First-principles data

free-standing (101) slab of polar orthorhombic (Pca21) Hf$_{0.5}$Zr$_{0.5}$O$_2$ with 8 cation layers, polarization along c, alternating Hf and Zr planes, 1 F⁻ adsorbed on the positive surface and as many O replaced by F on the negative surface per 37 Å² cell | one-shot HSE06 on r2SCAN+rVV10 orbitals and geometries (remark: not checked against measurements; the k-mesh can miss a band edge) | ionisation energy of the positively polarised face: 7.67 eV | ionisation potential at the negatively polarised face: 8.18 eV | EA of the positively polarized surface: 2.32 eV | depth of the conduction band minimum below the vacuum level of the negative polar face: 2.83 eV | calculated band gap E$_g$ (counting any surface states): 5.35 eV